DFT results

DFT-r2SCAN gives intermetallic Mg2Ag9Ga [P4/mmm] a states at the Fermi level of 0.26 per eV per atom. DFT-r2SCAN gives intermetallic NiIrSn2 [Pmma] a states at the Fermi level of 0.48 per eV per atom. DFT-r2SCAN gives intermetallic Y3Zr4 [P63/m] a states at the Fermi level of 1.42 per eV per atom. DFT-r2SCAN predicts that intermetallic TbRuGa3 [Pm-3m] has a states at the Fermi level of 0.34 per eV per atom. DFT-r2SCAN gives intermetallic Pd6CuIn5 [Immm] a states at the Fermi level of 0.36 per eV per atom. r2SCAN+rVV10 predicts that ZrTaTe4 (zirconium tantalum telluride) [P-3m1] has a states at the Fermi level of 0.57 per eV per atom. DFT-r2SCAN gives intermetallic La4ScPd15 [P4/mmm] a states at the Fermi level of 0.25 per eV per atom. DFT-r2SCAN gives intermetallic La2Y2Mg [C2/m] a states at the Fermi level of 1.03 per eV per atom. r2SCAN+U gives Cu3MgCr4O12 (copper magnesium chromium oxide) [Im-3] a states at the Fermi level of 0.51 per eV per atom. DFT-r2SCAN gives intermetallic Zr2RuPd [P4/mmm] a states at the Fermi level of 0.79 per eV per atom. DFT-r2SCAN gives intermetallic Y2Rh2Sn3 [C2/m] a states at the Fermi level of 0.56 per eV per atom. DFT-r2SCAN gives LaPtSi (lanthanum platinum silicide) [P-6m2] a states at the Fermi level of 0.65 per eV per atom. DFT-r2SCAN predicts that intermetallic Co5Pt [P4/mmm] has a states at the Fermi level of 0.77 per eV per atom. DFT-r2SCAN gives MgMnPtO6 (magnesium manganese platinum oxide) [P-31c] a states at the Fermi level of 0.40 per eV per atom. DFT-r2SCAN gives intermetallic Ti4Fe3Pd [P4/mmm] a states at the Fermi level of 0.65 per eV per atom. r2SCAN+rVV10 gives Cs6TaP4 (cesium tantalum phosphide) [P63mc] a states at the Fermi level of 0.67 per eV per atom. DFT-r2SCAN predicts that Hf4Nb2C3P3 [C2/c] has a states at the Fermi level of 0.26 per eV per atom. DFT-r2SCAN gives intermetallic CuAu5Al [Cmcm] a states at the Fermi level of 0.25 per eV per atom. DFT-r2SCAN predicts that intermetallic Sc5TiAl4 [P4/mmm] has a states at the Fermi level of 0.48 per eV per atom. DFT-r2SCAN gives Hf2WMn3 [R-3m] a states at the Fermi level of 0.43 per eV per atom. DFT-r2SCAN gives Sr2Cu5Zn5 [Pmmm] a states at the Fermi level of 0.39 per eV per atom. DFT-r2SCAN gives intermetallic Sr2RhAl3 [P63/mmc] a states at the Fermi level of 0.50 per eV per atom. DFT-r2SCAN predicts that intermetallic Y2RhPt [Pmc21] has a states at the Fermi level of 0.49 per eV per atom. DFT-r2SCAN gives intermetallic Hf2Cu2Sn [Cmmm] a states at the Fermi level of 0.72 per eV per atom.